Computed values

| compound | space group | system | method | remark | result |
|---|---|---|---|---|---|
| EtCOOH adsorbed on TiN(111), with a full layer of O in the places of the next N, and H on one O in three | - | adsorbed as the whole molecule, 1.08 per square nanometre | r2SCAN+rVV10 | not checked against measurements; an idealized termination | adsorption energy, negative when adsorption is favourable -1.05 eV |
| reaction Co(iPr-dad)2* → Co(iPr-dad)* + iPr-dad* on Si-terminated CoSi2(111) precovered with 4.0 I per nm² | - | 1.49 nm² cell, iPr-dad: 1,4-diisopropyl-1,4-diazabutadiene | RPBE//rev-vdW-DF2 | the path may rise further; only an estimate, as no saddle converged; the reactant is unbound in this method, so this means little | barrier height from the adsorbed reactant to the transition state 2.67 eV |
| dissociative attachment of a free electron to an isolated RhCl molecule producing Rh and Cl⁻ | - | - | r2SCAN-D4//ωB97X-D3(BJ) | not checked against measurements; a ground state's spin is unsure; an atom's spin-orbit lowering may be too small | thermodynamic threshold energy at 0 K 0.00 eV |
| 4H-silicon carbide | - | migration of the zinc interstitial, path: the lowest for long-range travel within one plane, charge +2 | PBEsol | not checked against measurements | migration energy barrier 1.27 eV; migration volume ΔVm = ∂Em/∂P 1.1 Å^3; rate of change of the diffusion barrier with equibiaxial tensile strain in the (001) plane 91 meV/%; smallest signed change in migration barrier per unit tensile strain over all orientations, uniaxial stress along [100] 19 meV/%; largest (most positive) strain coefficient of the migration energy among orientations, under uniaxial tension along [100] 64 meV/% |
| isolated neutral Mn–In atom pair | - | lowest-energy electronic solution found, head-on encounter, energy as ECM | scalar-relativistic r2SCAN | not checked against measurements | r_min at 1 eV 2.056 Å; r_min at 3 eV 1.885 Å; r_min at 10 eV 1.644 Å; r_min at 30 eV 1.396 Å; r_min at 100 eV 1.101 Å; r_min at 300 eV 0.839 Å |
| amorphous In-Ga-Zn-O (In:Ga:Zn = 1:3:2) | - | O atom (neighbours Ga at 1.91 Å (which has 5 O), Zn at 1.94 Å (4 O), Zn at 2.07 Å (4 O), Zn at 2.22 Å (4 O); 3.93 Å from the defect) at an O vacancy (charge 0; the missing O was bonded to 3 In and 1 Ga; nearest metals Ga at 1.7 Å, In at 2.2 Å, In at 2.5 Å, In at 2.6 Å and Zn at 3.1 Å), broadened by 1 eV, energy scale aligned to the experimental peak of ZnO | r2SCAN with a full core hole | such values missed their lab check; a learned potential made the glass | oxygen K-edge XAS onset (0.25 Mb cross-section threshold) 532.39 eV; center of mass of the O K-edge XAS spectrum between 528 and 548 eV 538.56 eV; X-ray absorption peak energy Ep (O K edge, 1st of 3 peaks) 534.6 eV; energy of the 2nd of 3 maxima in the oxygen K-edge X-ray absorption spectrum 544.1 eV; energy of the 3rd of 3 absorption maxima at the oxygen K edge 546.7 eV |
| tetrapalladium sulfide | #114 | r2SCAN-optimized geometry | r2SCAN + spin-orbit coupling | - | G/A (ballistic) across (001) 0.237 ×10¹⁵ S/m²; G/A (ballistic) across (100) 0.356 ×10¹⁵ S/m²; G/A (ballistic) across (110) 0.382 ×10¹⁵ S/m²; G/A (ballistic) across (101) 0.330 ×10¹⁵ S/m²; G/A (ballistic) across (111) 0.355 ×10¹⁵ S/m² |
| α-quartz silicon dioxide | #154 | complex formed by interstitial hydrogen and a carbon-for-oxygen substitution (H_i–C_O), in the q = -1 charge state | r²SCAN | - | average net Bader charge of 2 silicon atoms at a distance of 2.0 Å from the defect centre 3.09 e; net atomic charge from Bader analysis for one O atom 2.7 Å from the center of the defect -1.63 e; average net Bader charge of 3 oxygen atoms at a distance of 2.9 Å from the defect centre -1.62 e; average net Bader charge of 2 oxygen atoms at a distance of 3.0 Å from the defect centre -1.62 e; net atomic charge from Bader analysis for one Si atom 3.1 Å from the center of the defect 3.23 e; net atomic charge from Bader analysis for one O atom 3.1 Å from the center of the defect -1.62 e |
| As_Rh in RhAl(110) (Al/Rh-terminated, site depth 4.3 Å) | - | - | r2SCAN+rVV10 on rescaled rev-vdW-DF2 geometries | the same calculation in rev-vdW-DF2 missed its lab check on pure metals | E_subst for As replacing Rh, with μ(As) = E(AsH3, gas) − (3/2)E(H2, gas) and μ(Rh) = E(solid Rh) per atom 3.63 eV |
| cubic boron arsenide | - | boron-site vacancy (VB), total spin moment of 1 μB in the -2 charge state and 0 μB in the -3 charge state | DD-r2SCAN | - | ΔQ (-2/-3) 1.39 amu^½ Å; maximum ionic displacement between the -2 and -3 charge states 0.08 Å |
| monoclinic hafnia | #14 | complex formed by interstitial nitrogen and a silicon-for-hafnium substitution (N_i–Si_Hf), charge +1, C1 symmetry, local vibrational mode: the 3rd highest of 4, mainly a stretch of O-Si | r²SCAN | its lab check passed, but had no case like this | Δω_harm (¹⁴N → ¹⁵N at the defect N) -1.0 1/cm; isotopic shift Δν in the harmonic approximation (³⁰Si relative to ²⁸Si at the Si atom of the defect) -4.8 1/cm; harmonic isotopic shift on replacing ¹⁶O with ¹⁸O at a site 1.64 Å from the defect's Si -25.7 1/cm |
| amorphous InGaZnO4 surface bearing 6.9 OH groups per nm² | - | reaction O-SnMe3* + H2O → O-SnMe2(OH)* + CH4 (co-reactant's ligand exchange; following O-H* + SnMe4 → O-SnMe3* + CH4; the grafted Sn is bonded to one O of the surface), surface cell area 1.16 nm² | rev-vdW-DF2//r2SCAN+rVV10 | not checked against measurements; one patch of a glass that a learned potential made | binding energy before reaction (negative if bound) -0.65 eV; reaction energy with both reactants and products at infinite separation -0.90 eV; reaction energy to the adsorbed product state, referenced to the separated reactants, before desorption -1.00 eV; product desorption energy 0.10 eV |
| the aqueous cleavage of the Si-Si bond of SiH(SiH3)(OH)-SiH3 (a cluster model of silicon) by OH⁻ | - | 3 further explicit waters, etchant at 1 mol/L, associative path | ωB97M-V/SMD//B3LYP-D4 | this method missed its lab check | electronic energy of the pre-reaction complex with respect to the separated reactants -76.2 kJ/mol; electronic energy ΔE of the first TS (formation of the silicon-oxygen bond) with the isolated reactants as zero -39.6 kJ/mol; electronic energy of the first intermediate (adduct) relative to the separated reactants -62.3 kJ/mol; E_elec of the Si–Si cleavage transition state TS2 relative to the sum of the isolated reactant energies -54.5 kJ/mol; ΔEel(separated reactants → IM2, bond broken and new group on the central atom) -77.8 kJ/mol; TS3 electronic energy (H transfer, vs. free reactants) -63.2 kJ/mol |
| ScSi | Cmcm | (111) surface, outer planes as cut: Sc/Sc/Si/Si at depths of 0.0/0.6/0.7/2.5 Å, axes: 4.0 × 9.9 × 3.7 Å | RPBE//rev-vdW-DF2 | not checked against measurements | work function 2.8 eV |
| wurtzite GaN alloyed with In at 41.7% of the cation sites | - | fully relaxed Ga28In20N48 supercell, one special quasi-random structure | HSE06 | not checked against measurements | low-frequency dielectric constant for E ⊥ c, clamped cell 10.38; c-axis static dielectric constant, strain-clamped 11.53 |
| anatase TiO2 co-doped with 2 Ga and 1 W on Ti sites per 16 formula units | - | lowest-energy configuration found, relaxed to zero stress, space group P-4m2 | r2SCAN+rVV10 | not checked against measurements | O character of the VBM 0.97; Ti weight at the conduction band minimum (CBM) 0.98 |
| AlMeCl2 adsorbed on bare NiSi(010), in the setting Pnma, whose b is the shortest axis | - | coverage 0.89 per nm², reacted: split into AlCl2 (on Ni and Si) and CH3 (on Si), 1 Al-C bond opened | vdW-DF2 | not checked against measurements; the thin slab distorts; counts from the monomer, though the vapour can be largely dimers; the surface is metastable, as it has a lower form; other products may be lower | adsorption energy of the reacted state relative to the gas-phase molecule (negative if exothermic) -1.47 eV |
| borosilicate glass with four B to 15 Si (modelled as Si30B8O72) | - | reaction B-O + H2O → B-OH + H-O of one molecule with one B-O bond, at one 1.36 Å bond picked as typical, with the attacked B bonded to 3 O, and the leaving O to 1 B and 1 Si at an angle of 125° to the bond, at the transition state | r2SCAN+rVV10 | the glass is a bond-switching model | attacked-B Bader charge 2.43 e; partial charge (Bader) on the leaving O -1.52 e; QTAIM charge of the molecule's O atom -1.34 e; net atomic charge of the transferred H from Bader analysis 0.64 e |
| gas-phase reaction SiMe3(NEt2) → SiHMe3 + EtN=CHMe | - | - | ωB97M(2)//PBE0-D3(BJ) | not checked against measurements | reaction enthalpy at 298 K 126.8 kJ/mol |
| gold | #225 | Ag_Au at the (111) intrinsic stacking fault | r2SCAN (VASP) | - | ΔV_rel at a site remote from the fault plane -0.3 Å^3 |
| reaction of [Pt(H2O)4]²⁺ with NH3 in water to give [Pt(NH3)(H2O)3]²⁺ and H2O | - | - | PBE0-D3(BJ)/SMD//B3LYP-D4 with no outer waters | the same calculation in ωB97M-V/SMD missed its lab check; the method's mean absolute error on like measurements is 8.8 log units | log K for binding at 25 °C 17.9 |
| free-standing (001) slab of polar orthorhombic (Pca21) Hf0.5Zr0.5O2 with 6 cation layers | - | polar axis c, Hf and Zr in alternate planes, at +3% biaxial strain, with 1 × (OH⁻ added on the positive face and H⁺ added on the negative face) per 28 Å² cell | r2SCAN+rVV10 | not checked against measurements | mean metal–OH distance for OH bonded to 2 metal atoms at the positive polar face 2.30 Å; Bader charge averaged over OH species bonded to 2 cations at the surface with positive bound charge -0.72 e |
| dissociative electron capture by gaseous TeO2F2 to give TeOF2⁻ and atomic oxygen | - | - | r2SCAN-D4//ωB97X-D3(BJ) | not checked against measurements | thermodynamic threshold energy at 0 K -0.13 eV |
| NiAl(110) with 1.1 Cl per nm² on its terrace | - | etch step *NiCl + *Cl → NiCl2(g) (the Ni is an adatom, and takes Cl from the terrace), 0.92 nm² cell | rev-vdW-DF2//r2SCAN+rVV10 | not checked against measurements; the open-shell product is less sure | ΔEr for forming the separated products 2.89 eV; product desorption energy, starting from its lowest-energy adsorption mode found 3.03 eV |
| amorphous SiOₓ with x = 1.75 (modelled as Si40O70) | - | reaction Si-Si + HF → Si-F + H-Si of one molecule with one Si-Si bond, at one 2.29 Å bond picked for a low transition state, with the attacked Si bonded to 3 O and 1 Si, and the leaving Si to 3 O and 1 Si at angles of 100°, 109° and 120° to the bond | r2SCAN on r2SCAN+rVV10 geometries | the same calculation in r2SCAN+rVV10 missed its lab check on reaction energies; the glass is a bond-switching model | product-state energy with the free molecule plus empty glass as the zero of energy (negative = more stable) -1.06 eV |
| pristine Cu(111) | - | reaction Ru(EtCp)2 → C14H17Ru* + H* (by C-H scission; Ru(EtCp)2 = bis(ethylcyclopentadienyl)ruthenium) at a full inhibitor layer of hexafluoroacetylacetone (enol) (bound by Hhfac → C5HO2F6* + ½ H2; 2.7 per nm²), 1.48 nm² periodic slab, gas held at 10 Pa | transition-state theory on rev-vdW-DF2//r2SCAN+rVV10 | not checked against measurements; assumes that the H is carried off; the inhibitors move aside, over an unknown barrier; with estimated vibrations | log10 of the site-normalized net reaction rate in s⁻¹ at 150 °C, with competing channels neglected -13.3; log10 of the site-normalized net reaction rate in s⁻¹ at 250 °C, with competing channels neglected -10.8; log10 of the site-normalized net reaction rate in s⁻¹ at 350 °C, with competing channels neglected -9.2 |
| hexagonal gallium(III) nitride | - | interstitial tungsten (W_i), spin-polarized, total moment 0 μB at charge state +6 and 1 μB at charge state +5, not the lowest-energy structure but a metastable one at charge state +5 | HSE06 | the same atoms are lower as another defect; an unsure charge correction | E(+6/+5) - E_VBM 0.32 eV; E_CBM - E(+6/+5) 2.90 eV |
| fcc Rh(110) roughened by a half-monolayer strip of its own atoms between two straight steps | - | step edges separated by terraces of approximately 15.2 Å, cell area in the surface plane 82 Å² | PBEsol + Boltzmann transport | the same calculation in r2SCAN missed its lab check | diffuse scattering fraction 1 - p (0 for specular scattering) 0.710; excess resistivity × film thickness per surface, thick-film limit, mean over current directions 4.26 μΩ cm nm; thick-film resistivity increase times thickness per surface for current along [1-10], parallel to the steps 2.97 μΩ cm nm; thick-film resistivity increase times thickness per surface for current along [001], perpendicular to the steps 5.54 μΩ cm nm |
| AuAl | #11 | Al-rich by 0.2 at.%, β = 92° | PBEsol + transition-state theory with r2SCAN vibrations | the same calculation in r2SCAN missed its lab check on diffusion in compounds; a lower path may exist | Arrhenius activation energy at 300 °C of the net-transport (not tracer) diffusivity of Al (across (001)) 1.79 eV; log10 of the net-transport (not tracer) diffusivity of Al in cm²/s at 100 °C (across (001)) -27.0; log10 of the net-transport (not tracer) diffusivity of Al in cm²/s at 300 °C (across (001)) -19.2; log10 of the net-transport (not tracer) diffusivity of Al in cm²/s at 400 °C (across (001)) -16.6 |
| interstitial Al in amorphous HfO2 | - | q = +1, cell-to-cell mean | r²SCAN | a learned potential made the glass; charge or spin leaves the guest in some cells | Q_Bader(Al) at the initial minimum of the migration path 1.98 e; N↑ − N↓ in the initial state of migration 0 μB; d_min(Al–X), X = any atom, migration initial state 1.81 Å; deformation energy of the glass, initial site of the hop 5.70 eV |
| amorphous In-Ga-Zn-O (In:Ga:Zn = 1:1:2) | - | O atom (bonded to 2 In and 1 Ga; 2.80 Å from the defect) at interstitial H (charge +1; as a hydroxyl; nearest metals Zn at 2.3 Å, In at 2.5 Å, Zn at 2.6 Å, In at 2.7 Å and Zn at 3.2 Å) | LAK on r2SCAN geometries | such values missed their lab check; a learned potential made the glass | electric quadrupole coupling constant C_Q of the O-17 nucleus 4.98 MHz |
| SiBr adsorbed on Mo/Si-terminated tetragonal MoSi2(110) | - | - | rev-vdW-DF2 | this method missed its lab check; some starts fell apart, so it may be short-lived | formation energy referenced to gas-phase SiH4, HBr and H2 -1.73 eV |